{"compound": "Sr2SiO4", "space_group": "I4/mmm, tetragonal", "method": "rigid-ion Morse (force field)", "polycrystalline shear modulus in the Voigt-Reuss-Hill approximation [GPa]": 54.20, "modulus of elasticity (Hill average) [GPa]": 143.1, "c11 [GPa]": 162.0, "c12 [GPa]": 103.4, "c13 [GPa]": 116.2, "c33 [GPa]": 210.8}
{"compound": "Ca2MgZn3", "space_group": "R-3m", "method": "DFT (PBEsol)", "room-temperature resistivity [μΩ·cm]": 20.2}
{"compound": "MgCeCo2P2", "space_group": "P-3m1, trigonal", "method": "BEEF-vdW", "density of electronic states g(E) within roughly 0.2 eV on either side of the Fermi level [states/eV per atom]": 1.563}
{"compound": "MgPbSn2Te4", "space_group": "P2/m, monoclinic", "method": "r2SCAN meta-GGA", "length of lattice vector a [Å]": 7.718, "lattice parameter b [Å]": 4.478, "unit-cell parameter c [Å]": 7.771, "crystal density [g/cm^3]": 6.419, "mean NN distance [Å]": 3.113, "β (conventional cell) [°]": 109.4}
{"compound": "YCo3B2", "space_group": "P6/mmm", "system": "at 10 GPa", "method": "HSE06 hybrid DFT", "calculated band-gap energy [eV]": 0.00, "lab value": "YCo3B2 (P6/mmm) at ambient pressure: band gap = 0 eV (a metal, no gap)"}
{"compound": "AgIn4AlSe8", "space_group": "P-42m, tetragonal", "method": "optPBE-vdW", "remark": "without LO-TO splitting", "maximum zone-center phonon frequency (no LO-TO splitting) [1/cm]": 340}
{"compound": "Cs2NaTaTe2Se2", "space_group": "C2", "method": "SCAN", "harmonic average of the effective mass of holes over crystal directions [m₀]": 0.988, "mixing enthalpy with respect to I-42m Cs2NaTaSe4 and I-42m Cs2NaTaTe4 [meV per atom]": -0.482}
{"compound": "ScPtRhZn", "space_group": "I-4m2, tetragonal", "method": "DFT (PBEsol)", "frequency of the lowest Γ-point optical mode (negative values denote imaginary frequencies) [1/cm]": 140.6}
{"compound": "YVOSe2", "space_group": "C2/m, monoclinic", "system": "at 10 GPa", "method": "MACE-MPA-0 (machine-learned potential)", "remark": "without LO-TO splitting", "maximum zone-center phonon frequency (no LO-TO splitting) [1/cm]": 447}
{"compound": "Rb2NaCaF6", "space_group": "Fm-3m", "method": "AM05", "remark": "doubtful: the average over energy may be far from the value at the Fermi level itself, and can even change the other way", "density of electronic states g(E) within roughly 0.2 eV on either side of the Fermi level [states/eV per atom]": 2.036}
{"compound": "SnSiO4", "space_group": "Cmmm, orthorhombic", "system": "(010) biaxial strain, ε = +3%", "method": "r2SCAN meta-GGA", "energy difference ΔE with respect to the unstrained lattice [meV per atom]": 38.47, "⟨σ_∥⟩ (tension positive) [GPa]": 19.90}
{"compound": "TiSi", "space_group": "P4/mmm, tetragonal", "method": "r2SCAN meta-GGA", "frequency of the lowest Γ-point optical mode (negative values denote imaginary frequencies) [1/cm]": 227.2}
{"compound": "Zn2CdS2Se", "space_group": "Cmc21, orthorhombic", "method": "DFT (PBEsol)", "frequency of the lowest Γ-point optical mode (negative values denote imaginary frequencies) [1/cm]": 49.21, "average ε_∞": 6.557, "zero-frequency electronic refractive index (directional average)": 2.561}
{"compound": "Ge3PO4F3", "space_group": "P1, triclinic", "method": "HSE06+BSE", "binding energy of the first direct exciton [eV]": 1.175, "spectral position of the lowest-energy bright exciton [eV]": 4.523, "refractive index n at 589 nm with electron-hole interaction": 1.952}
{"compound": "NaNbS3", "space_group": "R-3, rhombohedral", "method": "SOGGA11", "frequency of the lowest Γ-point optical mode (negative values denote imaginary frequencies) [1/cm]": 68.25, "average ε_∞": 7.346, "zero-frequency electronic refractive index (directional average)": 2.710}
{"compound": "BeMn4Se2Te3", "space_group": "Cm, monoclinic", "system": "lattice parameters set to BeCd4Se2Te3 values", "method": "HSE06 hybrid DFT", "net magnetic moment μ [μB/atom]": 2.00}
{"compound": "β1-Ni3Si", "system": "+1% uniaxial strain parallel to [110]", "method": "GFN1-xTB (tight binding)", "atomic volume [Å^3/atom]": 12.7}
{"compound": "Mn2Co4In5Ga", "space_group": "I4/mmm, tetragonal", "method": "SevenNet-l3i5 (machine-learned potential)", "formation energy from the elements [eV atom⁻¹]": 0.09}
{"compound": "Pt3InC", "space_group": "Pm-3m, cubic", "method": "r2SCAN meta-GGA", "atomic volume [Å^3/atom]": 15.1}
{"compound": "CsZn2GaSe4", "space_group": "I222, orthorhombic", "method": "TM", "atomic volume [Å^3/atom]": 29.4}
{"compound": "Sn2SiGe5", "space_group": "Cm", "system": "+1% biaxial strain in the (001) plane", "method": "HSE06 hybrid DFT", "calculated E_g (direct) [eV]": 0.367, "energy difference ΔE with respect to the unstrained lattice [meV per atom]": 2.192, "⟨σ_∥⟩ (tension positive) [GPa]": 1.412}
{"compound": "La4Se3S3", "space_group": "Pmc21, orthorhombic", "method": "DFT-LDA", "remark": "doubtful: it includes the strain energy of another functional's geometry", "formation energy from the elements [eV atom⁻¹]": -2.17}
{"compound": "AlB3P2Sb2", "space_group": "Cmm2, orthorhombic", "system": "at 12 GPa", "method": "DFT (PBEsol)", "density of electronic states g(E) within roughly 0.2 eV on either side of the Fermi level [states/eV per atom]": 0.110}
{"compound": "Ba3OSe2", "space_group": "P-3m1, trigonal", "system": "lattice parameters set to Ba3OS2 values", "method": "HSE06 hybrid DFT", "calculated band-gap energy [eV]": 2.63}
{"compound": "Ca3MgO4", "space_group": "Cmmm, orthorhombic", "system": "-0.8% uniaxial strain parallel to [001]", "method": "r2SCAN meta-GGA", "longest center-to-vertex distance in the Ca coordination polyhedron [Å]": 2.402, "average lateral strain [%]": 0.189}
{"compound": "Sn3SiGe4", "space_group": "Cm", "system": "at 1 GPa", "method": "DFT-LDA", "density of electronic states g(E) within roughly 0.2 eV on either side of the Fermi level [states/eV per atom]": 0.071}
{"compound": "Ag2CdGeTe2Se2", "space_group": "C2, monoclinic", "system": "(100) biaxial strain, ε = -0.75%", "method": "r2SCAN meta-GGA", "calculated E_g (direct) [eV]": 0.271}
{"compound": "AuPd", "space_group": "P-6m2, hexagonal", "method": "DFT (PBEsol)", "atomic volume [Å^3/atom]": 15.8}
{"compound": "CaMgTl2Br3Cl3", "space_group": "P1, triclinic", "method": "r2SCAN meta-GGA", "remark": "doubtful", "polycrystalline shear modulus in the Voigt-Reuss-Hill approximation [GPa]": 12.47, "modulus of elasticity (Hill average) [GPa]": 32.89, "highest Γ-point phonon frequency of the simulation cell [1/cm]": 286.1, "mixing enthalpy with respect to R-3 CaMgTl2Cl6 and R-3 CaMgTl2Br6 [meV per atom]": -4.919, "Poisson's ratio (Hill)": 0.319, "polycrystalline longitudinal sound velocity [km s⁻¹]": 3.162}
{"compound": "Ti4C3O", "space_group": "Cmmm", "method": "vdW-DF", "density of electronic states g(E) within roughly 0.2 eV on either side of the Fermi level [states/eV per atom]": 0.356}
{"compound": "Ti2ZrC", "space_group": "P63/mmc, hexagonal", "method": "HSE06 hybrid DFT", "density of electronic states g(E) within roughly 0.2 eV on either side of the Fermi level [states/eV per atom]": 0.431, "polycrystalline shear modulus in the Voigt-Reuss-Hill approximation [GPa]": 71.57, "modulus of elasticity (Hill average) [GPa]": 182.5, "c11 [GPa]": 282.6, "c12 [GPa]": 101.8, "c13 [GPa]": 59.98}
{"compound": "Cd2HgZn3O6", "space_group": "P3m1, trigonal", "system": "lattice parameters set to Mg2HgZn3O6 values", "method": "MACE-MPA-0 (machine-learned potential)", "frequency of the lowest Γ-point optical mode (negative values denote imaginary frequencies) [1/cm]": -41.22}